Calculated properties

amorphous gallium-zinc oxide (5:1 Ga:Zn), O atom (bonded to 2 Ga and 1 Zn; 3.61 Å from the defect) at interstitial H (charge +1; as a hydroxyl; nearest metals Ga at 2.3 Å, Ga at 2.4 Å, Ga at 2.5 Å, Ga at 2.5 Å and Ga at 3.1 Å) by HSE06 on r2SCAN geometries (remark: such values missed their lab check; a learned potential made the glass) -> ¹⁷O quadrupolar coupling constant C_Q 5.02 MHz
gas-phase dissociative electron attachment e⁻ + InEtCl2 → InCl2⁻ + C2H5 by PBE0-D3(BJ)//ωB97X-D3(BJ) (remark: not checked against measurements) -> thermochemical threshold Eth(0 K) -0.85 eV